First-principles data

Compound & Symmetry & Method & Remark & Mean electron mass [electron masses] \\
\hline
CdZnPbSe4 & I-4, tetragonal & PBEsol & doubtful: the gap is so narrow that the bands may be inverted & 0.06 \\